{"compound": "TiI4* + Al* → TiI3* + AlI* at the Al-terminated (110) facet of Al3Ti with 17.1 Al per nm² already preadsorbed", "system": "simulation cell of 1.4 nm² in the surface plane", "method": "harmonic transition-state theory on r2SCAN+rVV10//rev-vdW-DF2", "remark": "the same calculation in rev-vdW-DF2 missed its lab check on clean surfaces' barriers; an adsorbed state may be short-lived; it may split as it lands; the surface itself rearranges; the layer rearranges into a higher form than its reference, and a lower one may exist; only an estimate, as no saddle converged; may be too fast, as any rise to the separated fragments isn't counted", "200 °C forward rate constant per site at unit coverages, log10(k/s⁻¹)": 11.0, "300 °C forward rate constant per site at unit coverages, log10(k/s⁻¹)": 11.3, "400 °C forward rate constant per site at unit coverages, log10(k/s⁻¹)": 11.4}
{"compound": "In-Ga-Zn oxide (amorphous, 3:1:2 metal atomic ratio)", "system": "O atom (bonded to 2 In and 2 Zn; 3.04 Å from the defect) at an O vacancy holding one H (charge -1; as H on metal; the missing O was bonded to 1 In, 1 Ga and 2 Zn; nearest metals Ga at 2.0 Å, Zn at 2.1 Å, Zn at 2.1 Å, In at 2.5 Å and Ga at 3.3 Å)", "method": "r²SCAN", "remark": "such values missed their lab check; a learned potential made the glass; it may ionize in a larger cell; metals trap two of the electrons, and in HSE06 such forms are almost never as stable as charge +1", "oxygen-17 quadrupolar coupling C_Q [MHz]": -1.67, "quadrupolar asymmetry parameter η_Q": 0.74}
{"compound": "ferroelectric orthorhombic hafnium oxide", "system": "C–Ti defect pair (C_{O}–Ti_{Hf}), charge +1, spin 1/2, on the O site with 3 Hf at a mean 2.10 Å, about C1 symmetry, nucleus: O with 3 Hf at 2.12 to 2.22 Å and 1 Ti at 2.19 Å, 2.91 Å from the atom with the most spin", "method": "PBEsol on HSE06 geometries", "remark": "this charge is never the stable one; the electron may be partly the host's own", "a_iso(¹⁷O) [MHz]": -6.61, "uniaxial hyperfine constant b of the oxygen-17 nucleus (A∥ = a + 2b) [MHz]": -2.36, "e²qQ/h for ¹⁷O [MHz]": -1.55, "net unpaired spin inside the atomic Voronoi polyhedron [electrons]": 0.018}
{"compound": "amorphous In-Ga-Zn oxide (In:Ga:Zn = 3:1:1)", "system": "O atom (bonded to 3 In and 1 Ga at 1.91 to 2.38 Å), defect-free, quenched sample 8", "method": "LAK on r2SCAN geometries", "remark": "such values missed their lab check; a learned potential made the glass", "oxygen-17 quadrupolar coupling C_Q [MHz]": 2.89}
{"compound": "gas-phase ion-pair formation e⁻ + MnCp(CO)2(CNMe) → MnCp(CO)(CNMe)⁻ + CO⁺ + e⁻", "system": "CNMe: methyl isocyanide", "method": "r2SCAN-D4//ωB97X-D3(BJ)", "remark": "not checked against measurements; the double hybrid and the other functionals disagree", "thermochemical threshold at 0 K [eV]": 14.88}
{"compound": "clean Rh(111) single-crystal surface", "system": "ordered monolayer of the carboxylic acid C12H22O2 (R-COOH → RCOO* + ½ H2, R = undec-10-enyl), 4.6 molecules per square nanometre, with 2 in the computational cell", "method": "rev-vdW-DF2", "no. of gauche bonds in tails [per cell]": 0, "mean number of adsorbate–substrate bonds [per molecule]": 2, "avg. bond length, adsorbate O to substrate Rh [Å]": 2.08}
{"compound": "orthorhombic perovskite lead zirconate", "space_group": "Pbam", "system": "Li interstitial (Li_{i})", "method": "HSE", "remark": "this charge state isn't settled", "nearest-neighbour Li–O distance, charge state -1 [Å]": 1.97}
{"compound": "GaF3(s)", "space_group": "R-3c", "system": "etch reaction GaF3(s) + NMe3(g) → GaF3(NMe3)(g)", "method": "RPBE//r2SCAN+rVV10", "remark": "only r2SCAN+rVV10 has a lab check's verdict", "overall reaction energy, normalised to the number of atoms removed [eV]": -0.21}